DFT results

amorphous HfO₂ film surface with an areal OH density of 6.7/nm², HfCl4 adsorbed on a full inhibitor layer of CF3C2H4SH (bound by CF3C2H4SH + OH* → C3H4SF3* + H2O; 3.3 per nm²), less one molecule per cell,, 1.19 nm² cell / transition-state theory on optB88-vdW//r2SCAN+rVV10 (remark: not checked against measurements; one patch of a glass that a learned potential made; with estimated vibrations) / kB T² d ln k_des/dT for molecular desorption at 250 °C: 1.54 eV / log10 of the rate coefficient for molecular desorption in s⁻¹ at 150 °C: -1.1 / log10 of the rate coefficient for molecular desorption in s⁻¹ at 250 °C: 2.4 / log10 of the rate coefficient for molecular desorption in s⁻¹ at 350 °C: 4.8
bare Ru(0001), reaction C8H17S* → C8H16 + SH* at a full inhibitor layer of 1-octanethiol (bound by OctSH → C8H17S* + ½ H2; 5.7 per nm²), 1.57 nm² cell / transition-state theory on optB88-vdW//r2SCAN+rVV10 (remark: r2SCAN+rVV10 missed its lab check on layers' densities and losses; the loss may only thin the layer; with estimated vibrations) / log10 of the site-normalized net reaction rate in s⁻¹ at 150 °C, with competing channels neglected: -12.5 / log10 of the site-normalized net reaction rate in s⁻¹ at 250 °C, with competing channels neglected: -6.6 / log10 of the site-normalized net reaction rate in s⁻¹ at 350 °C, with competing channels neglected: -2.7 / log10 of the site-normalized net reaction rate in s⁻¹ at 450 °C, with competing channels neglected: 0.2
amorphous SiO₂ film surface with an areal OH density of 4.1/nm², reaction O-H* + Ru(tmm)(CO)3 → O-Ru(CO)3(tmm·H)* (Ru(tmm)(CO)3 = tricarbonyl(trimethylenemethane)ruthenium) at a full inhibitor layer of phenylphosphonic acid (bound by PhPO3H2 + OH* → PC6H6O3* + H2O; 3.4 per nm²), 1.45 nm² cell, gas at 10 Pa / transition-state theory on HSE06-D3(BJ)//r2SCAN+rVV10 (remark: not checked against measurements; a surface atom is drawn up, over an unknown barrier; from a constrained structure, not a true saddle; one patch of a glass that a learned potential made; the slab has a lower form; with estimated vibrations) / log10 of the rate constant from the adsorbed state in s⁻¹ at 250 °C: -35.7
clean TiN (100) facet, reaction Ru(tmm)(CO)3 → Ru(tmm)(CO)2* + CO* (Ru(tmm)(CO)3 = tricarbonyl(trimethylenemethane)ruthenium) at a full inhibitor layer of 1-octanethiol (bound by OctSH → C8H17S* + ½ H2; 5.6 per nm²), less one molecule per cell,, 1.78 nm² cell / optB88-vdW//r2SCAN+rVV10 (remark: not checked against measurements; a higher saddle may lie on the way; from a constrained structure, not a true saddle; the reference layer relaxed to a lower form) / apparent barrier (transition state vs. separated reactants): 2.05 eV / change in transition-state energy on inhibition, inhibited minus uninhibited, most favourable site on each surface: 2.63 eV
amorphous Si3N4 with 4.3 NH2 and 4.3 NH per nm², reaction N-H* + Ru(tmm)(CO)3 → N-Ru(CO)3(tmm·H)* (Ru(tmm)(CO)3 = tricarbonyl(trimethylenemethane)ruthenium) at a full inhibitor layer of pinacolborane (bound by HBpin + H* → BC6H12O2* + H2; 1.7 per nm²), less one molecule per cell,, 1.16 nm² cell, gas at 10 Pa / transition-state theory on rev-vdW-DF2//r2SCAN+rVV10 (remark: not checked against measurements; its edge-sharing tetrahedra may be unusually reactive; one patch of a glass that a learned potential made; the slab has a lower form; with estimated vibrations) / Arrhenius activation energy at 250 °C, relative to the adsorbed state: 1.04 eV / log10 of the rate constant from the adsorbed state in s⁻¹ at 250 °C: 3.1 / log10(k_rev/s⁻¹) at 250 °C: 8.4 / log10 of the site-normalised forward rate (s⁻¹) at 250 °C, reverse step neglected: -5.0
amorphous Al₂O₃ film surface with an areal OH density of 7.2/nm², reaction O-[C6H12BO2]* + MoO2Cl2 → O-MoO2Cl* + [C6H12BO2]Cl at a full inhibitor layer of pinacolborane (bound by HBpin + H* → BC6H12O2* + H2; 2.7 per nm²), 1.11 nm² cell / r2SCAN+rVV10 (remark: not checked against measurements; one patch of a glass that a learned potential made; the slab has a lower form) / reaction energy before product desorption, relative to the separated reactants: 0.00 eV / energy of the separated products relative to the separated reactants: 0.56 eV
clean W(110) surface, reaction ZrCp(NMe2)3 → C11H22N3Zr* + H* (by C-H scission; ZrCp(NMe2)3 = (cyclopentadienyl)tris(dimethylamido)zirconium) at a full inhibitor layer of aniline (bound by aniline → C6H6N* + ½ H2; 2.7 per nm²), less one molecule per cell,, 1.48 nm² cell / rev-vdW-DF2//r2SCAN+rVV10 (remark: not checked against measurements) / apparent barrier (transition state vs. separated reactants): -0.67 eV / activation barrier relative to the adsorbed state: 0.77 eV / change in transition-state energy on inhibition, inhibited minus uninhibited, most favourable site on each surface: 2.29 eV / reaction energy before product desorption, relative to the separated reactants: -1.56 eV
Mo(110), with half a layer of O in threefold hollows (2×1), reaction HfCl4 → HfCl3* + Cl* at a full inhibitor layer of aniline (bound by aniline → C6H6N* + ½ H2; 3.9 per nm²), less one molecule per cell,, 1.82 nm² cell / rev-vdW-DF2//r2SCAN+rVV10 (remark: not checked against measurements) / reaction energy before product desorption, relative to the separated reactants: -0.88 eV
bare cubic TaN(100), distorted, HfCl4 adsorbed on a full inhibitor layer of ethanol (bound by EtOH → C2H5O* + ½ H2; 7.8 per nm²), less one molecule per cell,, 1.54 nm² cell / optB88-vdW//r2SCAN+rVV10 (remark: not checked against measurements; its electronic state is in doubt; the adsorbed precursor has a lower state, perhaps behind a barrier; the ideal slab's distortion is peculiar to this cell) / molecular adsorption energy (negative if bound): -0.50 eV
clean Cu(111) surface, reaction MoO2(acac)2 → C10H13MoO6* + H* (by C-H scission; MoO2(acac)2 = bis(acetylacetonato)dioxomolybdenum), 1.48 nm² cell / rev-vdW-DF2//r2SCAN+rVV10 (remark: not checked against measurements) / reaction energy before product desorption, relative to the separated reactants: -1.12 eV
Cl-passivated Si(100)-2×1 with each dimer atom bonded to one Cl, reaction Cl* + Si3H8 → H* + SiH(SiH3)2Cl, 1.18 nm² cell, gas at 10 Pa / transition-state theory on r2SCAN+rVV10 (remark: this method missed its lab check on sticking probabilities; with estimated vibrations) / log10 of the site-normalized net reaction rate in s⁻¹ at 150 °C, with competing channels neglected: -17.2 / log10 of the site-normalized net reaction rate in s⁻¹ at 250 °C, with competing channels neglected: -14.0 / log10 of the site-normalized net reaction rate in s⁻¹ at 350 °C, with competing channels neglected: -11.9 / log10 of the site-normalized net reaction rate in s⁻¹ at 450 °C, with competing channels neglected: -10.3
bare Co(0001), reaction CoCp(CO)2 → Co(C5H5)(CO)* + CO* (CoCp(CO)2 = dicarbonyl(cyclopentadienyl)cobalt) at a full inhibitor layer of aniline (bound by aniline → C6H6N* + ½ H2; 2.0 per nm²), 1.47 nm² cell, gas at 10 Pa / transition-state theory on r2SCAN+rVV10 (remark: not checked against measurements; from a constrained structure, not a true saddle; the inhibitors move aside, over an unknown barrier; the top may be a constrained point on the way into the layer; with estimated vibrations) / Arrhenius activation energy at 250 °C, relative to the adsorbed state: 0.37 eV / log10(ν / s⁻¹) of the reaction out of the adsorbed state at 250 °C: 12.1 / log10 of the rate constant from the adsorbed state in s⁻¹ at 250 °C: 8.4 / log10(k_rev/s⁻¹) at 250 °C: -7.1 / log10 of the fraction of impinging molecules that react at 250 °C: -2.2
amorphous WO₃ with 4.1 × 10¹⁴ OH/cm² (model of W native oxide), HfCl4 adsorbed on a full inhibitor layer of trimethoxy(propyl)silane (bound by Si(nPr)(OMe)3 + H* → SiC5H13O2* + CH4O; 2.0 per nm²), 1.46 nm² cell / rev-vdW-DF2//r2SCAN+rVV10 (remark: not checked against measurements; one patch of a glass that a learned potential made) / molecular adsorption energy (negative if bound): -0.73 eV